Simulation summary

DFT-HSE06 run on rubidium mercury fluoride (RbHgF) [P4/nmm] finished: calculated band gap = 1.5 eV
DFT-r2SCAN run on TaAgAl2 intermetallic [P4/mmm] finished: calculated band gap = 0.0 eV
DFT-r2SCAN run on Mn2Fe5Al intermetallic [I4/mmm] finished: calculated band gap = 0.0 eV
DFT-HSE06 run on zinc borate phosphate (Zn3(BO3)(PO4)) [Cm] finished: calculated band gap = 5.3 eV
DFT-HSE06 run on sodium manganese neptunium sulfide (Na2MnNpS4) [P2/m] finished: calculated band gap = 2.0 eV
DFT-HSE06 run on sodium lanthanum iridium oxide (Na2LaIrO6) [P21/c] finished: calculated band gap = 1.2 eV
DFT-HSE06 run on cesium rubidium hydride (CsRb5H6) [C2/m] finished: calculated band gap = 3.7 eV
r²SCAN+rVV10 run on Rb4Y3PuTe8 [R-3m] finished: calculated band gap = 0.9 eV